{"compound": "wurtzite beryllium selenide", "method": "HSE03", "computed Eg (direct) [eV]": 4.732, "measured": "BeSe (zincblende, F-43m): smallest direct gap = 5.5 eV (direct gap at zone centre)"}
{"compound": "WTaS2Se2", "space_group": "Cm", "system": "nanosheet, 2L", "method": "PBE+D3(BJ)", "electronic density of states near the Fermi level (within about 0.2 eV) [states/eV per atom]": 0.523}
{"compound": "ferrous selenide", "space_group": "P4/nmm", "method": "DFT-LDA", "remark": "doubtful: it includes the strain energy of another functional's geometry", "ΔHf [eV/atom]": -0.34, "measured": "formation enthalpy = -0.39 eV/atom (298 K)"}
{"compound": "Zn2MgO3", "space_group": "P3m1", "system": "neutral lithium interstitial defect, 48 atoms per supercell, pure elements as reference", "method": "MACE-MPA-0 (machine-learned potential)", "defect formation energy [eV]": 0.00}
{"compound": "(11-20)-oriented ordered Cd0.5Mg0.5S surface", "space_group": "P3m1", "system": "d_slab = 8.2 Å", "method": "HSE06@PBE", "valence band maximum below the vacuum level [eV]": 7.05}
{"compound": "(111)-oriented ruthenium metal surface", "space_group": "Fm-3m", "system": "d_slab = 8.7 Å", "method": "revPBE", "WF [eV]": 4.79, "measured": "Ru (P63/mmc): work function = 4.8 eV (approximate)"}
{"compound": "Ba4Ti2PtO10", "space_group": "Cmce", "method": "HSE06 hybrid DFT", "computed largest eigenvalue gap in the neighborhood of the Fermi level [eV]": 3.619, "computed highest occupied to lowest unoccupied eigenvalue gap [eV]": 3.619}
{"compound": "ZrFe6Si3Ge3", "space_group": "P3m1", "method": "MACE-MPA-0 (machine-learned potential)", "remark": "not the ground state", "isotropic shear modulus μ (Hill approximation) [GPa]": 91.21, "VRH Young's modulus [GPa]": 228.0, "frequency of the highest optical mode at Γ in the computed cell [cm⁻¹]": 377.8, "energy relative to the composition-weighted average of ZrFe6Ge6 and ZrFe6Si6 in their P6/mmm forms [meV per atom]": 14.77, "Poisson's ratio νH in the Hill approximation": 0.250, "polycrystalline longitudinal sound velocity [km s⁻¹]": 6.194}
{"compound": "hcp Re", "space_group": "P63/mmc", "system": "(11-20) surface, 9.7 Å film", "method": "GGA-PBE", "surface formation energy [J/m²]": 3.05}
{"compound": "PbInNb6", "space_group": "Pm-3", "method": "PET-MAD-S 1.6 (machine-learned potential)", "isotropic shear modulus μ (Hill approximation) [GPa]": 51.69, "VRH Young's modulus [GPa]": 138.0, "frequency of the highest optical mode at Γ in the computed cell [cm⁻¹]": 196.3, "energy relative to the composition-weighted average of Nb3Pb and Nb3In in their Pm-3n forms [meV per atom]": -4.284, "Poisson's ratio νH in the Hill approximation": 0.335, "polycrystalline longitudinal sound velocity [km s⁻¹]": 4.664}
{"compound": "ZrHfS2Te2", "system": "nanosheet", "method": "optB88-vdW", "remark": "doubtful", "WF [eV]": 4.83}
{"compound": "chalcopyrite silver aluminium telluride", "system": "germanium on the aluminum site, 1 of 10 replaced", "method": "PBE0", "computed highest occupied to lowest unoccupied eigenvalue gap [eV]": 1.103, "net spin magnetization integrated over the cell [μB]": 1, "highest spin moment of any atom [μB]": 0.112}